Computed values

H-covered Si(001)-2×1, band of the Si-H stretch of SiH2 bonded to two Si (the higher in wavenumber of 2 such; one mode per cell) at the reacting site before the step H* + H* → H2(g) (with both atoms from the first of two neighbouring top atoms that aren't dimerised (SiH-H and GeH-H); each site atom also has an outer H), 2.4 nm² cell by rev-vdW-DF2 => average length of the stretching bonds 1.498 angstrom
Ag_Pd in a penta-PdSe2 single layer without substrate by r2SCAN+rVV10 + SOC (remark: such values missed their lab check) => (+/0) donor level above the valence band 0.16 eV, (+/0) donor level below the conduction band 1.45 eV, vacuum-aligned ε(+1/0) -5.45 eV, (0/-) acceptor level above the valence band 1.47 eV, (0/-) acceptor level below the conduction band 0.13 eV, vacuum-aligned ε(0/-1) -4.13 eV
fluorinated (110) face of rutile-phase SnO2 carrying 9.3 fluorine atoms per square nanometer, reaction Sn* + 4 F* + 2 SiH4(g) → Sn vacancy + SnH2F2(g) + 2 SiH3F(g) at a top Sn atom (originally bonded to 5 O and 1 F), in-plane supercell area: 1.29 nm2 by ωB97M-V//r2SCAN+rVV10 (remark: r2SCAN+rVV10 missed its lab check on which materials etch; sensitive to the slab's thickness) => overall reaction energy per removed atom 4.08 eV
bare cubic TaN(100), distorted, methoxo(methyl)bis(methylcyclopentadienyl)hafnium adsorbed, 1.54 nm² supercell, gas pressure 10 Pa by transition-state theory on optB88-vdW//r2SCAN+rVV10 (remark: not checked against measurements; a structure isn't fully relaxed; its electronic state is in doubt; the ideal slab's distortion is peculiar to this cell) => log10 of the equilibrium fractional coverage of the molecular (non-dissociated) precursor state at 250 °C, ignoring its reactions 0.0
amorphous Ga-Zn oxide (Ga:Zn = 1:1), O atom (neighbours Ga at 1.94 Å (which has 5 O), Ga at 1.97 Å (4 O), Ga at 2.13 Å (5 O), Zn at 2.28 Å (4 O); 1.9 Å from the defect) at an O vacancy (charge +1; the missing O was bonded to 1 Ga and 3 Zn; nearest metals Zn at 1.9 Å, Zn at 2.0 Å, Zn at 2.1 Å, Ga at 2.1 Å and Ga at 3.2 Å) by LAK on r2SCAN geometries (remark: a learned potential made the glass; this form is never the stable one in HSE06) => s-projected atomic spin population (PAW sphere) 0.009 electrons, p-projected spin density integrated over the atomic PAW sphere 0.053 electrons
free pair of neutral germanium and lead atoms, lowest-lying state found, rV(r)/(Z_1Z_2) in atomic units by scalar-relativistic r2SCAN (remark: not checked against measurements; lacks spin-orbit coupling, which matters here) => Coulomb screening function at an internuclear distance of 1.1 Å 0.00396, Coulomb screening function at an internuclear distance of 1.2 Å 0.00272, Coulomb screening function at an internuclear distance of 1.3 Å 0.00187, Coulomb screening function at an internuclear distance of 1.4 Å 0.00127, Coulomb screening function at an internuclear distance of 1.5 Å 0.000858, Coulomb screening function at an internuclear distance of 1.6 Å 0.000562
gas-phase reaction CHCF → CHC + F by RPBE//PBE0-D3(BJ) (remark: not checked against measurements) => ΔrH(298 K) 542.6 kJ/mol
Al3Sc, open step along [11-2] on the (111) surface, L12 structure, unreconstructed, one layer high, from the vicinal (132) surface with terraces 5.8 Å wide, lowest-energy edge termination in PBEsol at midway chemical potentials, whose least coordinated atom is Sc with 6 neighbours, with 0.33 more Sc atoms per period than the crystal and its terraces would have by r2SCAN+rVV10 on rescaled PBEsol geometries (remark: such dipoles came out smaller than the few measured ones) => step-induced dipole moment μ per edge repeat (μ > 0 lowers the work function) 1.420 D
gaseous TiCp(OH)3, name: (cyclopentadienyl)trihydroxotitanium by binary-encounter-Bethe (BEB) theory on Hartree-Fock orbitals with an ωB97M-V threshold (remark: not checked against measurements; Hartree-Fock's electronic state may differ from DFT's) => Maxwellian-averaged ionization rate coefficient at an electron temperature of 2 eV 4.1e-16 m³/s, Maxwellian-averaged ionization rate coefficient at an electron temperature of 3 eV 3.1e-15 m³/s, Maxwellian-averaged ionization rate coefficient at an electron temperature of 5 eV 2.1e-14 m³/s, Maxwellian-averaged ionization rate coefficient at an electron temperature of 10 eV 1.1e-13 m³/s
initially clean Al(111) after adsorption of 21.8 F atoms per nm², reaction HF(g) → F(surface) + 1/2 H2(g), in-plane supercell area: 0.83 nm2 by rev-vdW-DF2//r2SCAN+rVV10 (remark: r2SCAN+rVV10 missed its lab check; a rebuilt layer, which a real surface needn't reach) => ΔEr averaged over coverage from 0 to this value -1.86 eV
amorphous Al2O3 on amorphous In3GaZn2O8, added Sn atom (bonded to 6 O at 2.03 to 2.12 Å; 6.6 Å into the amorphous In3GaZn2O8 from the interface) at Sn on In's site with added H (charge +2; 7.1 Å into the amorphous In3GaZn2O8 from the interface) in a stack by r2SCAN ΔSCF on HSE06 geometries (remark: atoms' shifts narrowly missed their lab check; one small model of the interface) => ECL(Sn 3d5/2) − E_VBM(a-In3GaZn2O8) on a binding-energy scale calibrated to one measured line 485.29 eV
indium monoarsenide, Ga incorporated on the In sublattice, charge state q = 0 by HSE06 (partly with r2SCAN force constants) + T-matrix and Boltzmann transport (remark: the same calculation in r2SCAN missed its lab check) => defect concentration for a 10% reduction in lattice thermal conductivity at 300 K 5.2e+19 per cm³, defect concentration for a 50% reduction in lattice thermal conductivity at 300 K 8.9e+20 per cm³
amorphous InGaZnO4 (cooled at 3 K/ps), In atom (neighbours O at 2.07, 2.16, 2.20 and 2.59 Å; nearest metal Zn at 3.30 Å; 2.13 Å from the defect) with the most spin in its sphere at an O vacancy holding two H (charge +1; as H2; the missing O was bonded to 1 In, 1 Ga and 1 Zn; nearest metals In at 2.1 Å, Zn at 2.4 Å, Zn at 2.9 Å, Ga at 3.0 Å and Ga at 3.2 Å) by HSE06 on r2SCAN geometries (remark: not checked against measurements; a learned potential made the glass; it may ionize in a larger cell; this method's Ga and In couplings were 30 to 70% too small in two measured radicals; the isotropic part lacks core polarization; this form is never the stable one in HSE06) => a_iso(¹¹⁵In) 6934 MHz, ¹¹⁵In hyperfine interaction along the principal axis of weakest coupling 6850 MHz, principal value of A(¹¹⁵In) with the second-largest magnitude 6851 MHz, strongest principal hyperfine coupling to the indium-115 nucleus 7101 MHz
amorphous In-Ga-Zn-O (In:Ga:Zn = 4:1:1), O atom (bonded to 3 In and 1 Zn; to 2 In and 1 Zn without the defect; 3.24 Å from the defect) at interstitial H (charge +1; as a hydroxyl; nearest metals Zn at 2.3 Å, In at 2.6 Å, Ga at 2.7 Å, In at 2.7 Å and In at 2.9 Å) by LAK on r2SCAN geometries (remark: such values missed their lab check; a learned potential made the glass; includes a lasting rearrangement of the glass) => ¹⁷O quadrupolar coupling constant C_Q 1.34 MHz
CoAl (space group Pm-3m), free-standing 1.2 nm thick (110) film, 6 atomic layers, with 8.9 N atoms/nm² adsorbed in an ordered layer on the top face, 300 K, current along [001] by GGA-PBEsol (remark: not checked against measurements; the adsorbed layer is unstable against desorbing as molecules) => ballistic electrical conductance per unit transverse length 7.67 G₀/nm, ballistic Landauer conductance per cross-sectional area G/A 0.496 ×10¹⁵ S/m², ballistic conductance per unit area relative to bulk 1.02, conductivity ratio σ/σ_bulk assuming equal, constant relaxation times 0.646, ballistic conductance relative to the clean film along the same crystal direction 0.740
subsurface interstitial N under the Rh(110) surface, 1.6 N atoms/nm², most stable site up to 2.15 Å deep by RPBE on rescaled rev-vdW-DF2 geometries (remark: the same calculation in rev-vdW-DF2 missed its lab check on pure metals) => solution energy of nitrogen with respect to gaseous NH3 less 3/2 H2 (exothermic negative) 1.86 eV, E − E(N on surface) 0.99 eV
amorphous In-Ga-Zn-O (In:Ga:Zn = 1:4:1), O atom (neighbours Ga at 1.83 Å (which has 4 O), Ga at 1.86 Å (3 O), Zn at 1.86 Å (4 O); 3.09 Å from the defect) at an O vacancy (charge +1; the missing O was bonded to 2 Ga and 1 Zn; nearest metals Zn at 1.8 Å, Ga at 1.8 Å, Ga at 2.3 Å, Zn at 3.5 Å and In at 3.6 Å) by r²SCAN (remark: a learned potential made the glass; this form is never the stable one in HSE06) => s-projected atomic spin population (PAW sphere) 0.007 electrons, p-projected spin density integrated over the atomic PAW sphere 0.050 electrons
a-HfO2 surface, no adsorbates, etch step PF3(g) → F (on 1 Hf) + PF2 (on 1 O) (PF3 breaking its P-F bond), in-plane supercell area: 1.19 nm2 by rev-vdW-DF2//r2SCAN+rVV10 (remark: not checked against measurements; a lower path may exist; one patch of a glass that a learned potential made) => Ea from the adsorbed state 0.16 eV, energy of the TS referenced to the separated reactants -0.53 eV, reverse activation energy 1.32 eV
the reaction Ti(N(CH3)2)* → Ti* + N(CH3)2* on N/Ti-terminated TiN(100) by RPBE//rev-vdW-DF2 (remark: an earlier saddle may be higher) => Ea from the adsorbed reactant 1.27 eV
adsorbed Ta(CH3CH(CH2)CH3)F4 on the aluminum-terminated (110) surface of Al3Ta by rev-vdW-DF2 => adsorbate net charge from Bader charge analysis -2.18 e, work function shift on adsorption at 1 adsorbate per 1.4 nm² -0.09 eV, highest harmonic vibrational frequency of the adsorbate 3021 1/cm
otherwise H-covered Si(001)-2×1, with its top two layers of Ge, reaction Cl* + H* → HCl(g) (recombinative desorption; both atoms leave one Ge atom) with both atoms from the first of two neighbouring top atoms that aren't dimerised (GeH-Cl and GeH-H), 2.36 nm² simulation cell by RPBE//r2SCAN+rVV10 (remark: r2SCAN+rVV10 missed its lab check on barriers) => energy barrier 1.54 eV, backward barrier from the adsorbed products 0.84 eV
hafnium on the gallium site with added hydrogen near the interface of a-Al2O3 on a-InGa3Zn2O8, distance from interface 1 into the amorphous InGa3Zn2O8: 2.2 Å by HSE (remark: one site in one model; shallow levels aren't counted) => charge state stable throughout the band gap of amorphous InGa3Zn2O8 2 e
gas-phase dissociation Al(OiPr)3⁺ → Al(OiPr)2 + OiPr⁺ (rearranged) by ωB97M-V//ωB97X-D3(BJ) (remark: not checked against measurements) => reaction energy for dissociation at 0 K 1.51 eV
α-Ga2O3 (space group R-3c), Mg on Ga's site, in the growth that favours it most, with chemical potentials relative to the elements of -5.3 eV for Mg and -3.53 eV for Ga by r2SCAN with HSE06 band edges (remark: not checked against measurements) => formation energy E_f of the defect with charge +1 for a Fermi level at the top of the valence band 1.84 eV, formation energy E_f of the defect with charge -1 for a Fermi level at the top of the valence band 3.34 eV, defect formation energy at mid-gap 1.02 eV
V_O–H complex near the a-HfO2/a-SiO2 interface, distance from interface 1 into the amorphous HfO2: 1.2 Å by HSE (remark: one site in one model; a metastable level; the glass itself may hold the carrier; this method missed its lab check) => Fermi level above the amorphous HfO2 VBM at which charge states +1 and 0 have equal formation energy 4.64 eV
amorphous Ga-Zn oxide (Ga:Zn = 1:5), Zn atom (bonded to 4 O; 3.33 Å from the defect) at an O vacancy holding one H (charge -1; as H on metal; the missing O was bonded to 1 Ga and 3 Zn; nearest metals Zn at 1.4 Å, Zn at 1.9 Å, Zn at 2.0 Å, Ga at 2.3 Å and Zn at 3.3 Å) by r²SCAN (remark: such values missed their lab check; a learned potential made the glass; it may ionize in a larger cell; metals trap two of the electrons, and in HSE06 such forms are almost never as stable as charge +1) => ⁶⁷Zn NMR quadrupolar coupling parameter C_Q 24.0 MHz, EFG asymmetry parameter η 0.16
the reaction CH3N(CH2)CH2O* → CH3N(CH2)CHO* + H* on Cu(111) by r2SCAN+rVV10//rev-vdW-DF2 (remark: not checked against measurements) => reaction energy for separately adsorbed reactants and products -0.19 eV
Ti solute at the bcc Mo Σ3 (110) twist boundary, occupying Mo lattice sites, 1.19 solutes per nm² by r²SCAN (remark: the solute's site lies off the boundary plane) => nearest-neighbor Ti-Mo distance (shortest) 2.72 angstrom, Ti solute Bader net charge 1.21 e, Δδn (normal expansion, relative to clean GB) 0.00 angstrom
a-InGaO (In:Ga = 1:2), O atom (neighbours Ga at 1.85 Å (which has 4 O), In at 2.09 Å (6 O), In at 2.14 Å (5 O)), quenched, defect-free, sample ID 1 by LAK ΔSCF on r2SCAN geometries (remark: not checked against measurements; a learned potential made the glass) => O 1s binding energy relative to the average for oxygen in the defect-free film 0.03 eV
gas-phase electron-impact dissociative ionization e + RuH2Cl2 → RuHCl2⁺ + H + 2e by ωB97M-V//ωB97X-D3(BJ) (remark: not checked against measurements) => thermodynamic threshold energy at 0 K 12.14 eV
amorphous In-Ga-Zn-O (In:Ga:Zn = 10:1:1), O atom (bonded to 3 In; 2.68 Å from the defect) at an O vacancy holding two H (charge +2; as one H on metal and a hydroxyl; the missing O was bonded to 3 In and 1 Zn; nearest metals In at 1.9 Å, In at 2.3 Å, Zn at 2.6 Å, In at 2.8 Å and In at 3.4 Å) by HSE06 on r2SCAN geometries (remark: such values missed their lab check; a learned potential made the glass) => ¹⁷O quadrupolar coupling constant C_Q 0.78 MHz
amorphous Ta2O5 surface with an OH density of 4.7 nm⁻², reaction O-[C5H13O2Si]* + MoO2Cl2 → O-MoOCl2(O[C5H13O2Si])* at a full inhibitor layer of trimethoxy(propyl)silane (bound by Si(nPr)(OMe)3 + H* → SiC5H13O2* + CH4O; 1.6 per nm²), 1.27 nm² periodic slab model by r2SCAN+rVV10 (remark: not checked against measurements; one patch of a glass that a learned potential made; the slab has a lower form) => transition-state energy referenced to the reactants at infinite separation 0.45 eV, activation barrier relative to the adsorbed state 1.43 eV, reaction energy from the separated reactants to the adsorbed products -0.73 eV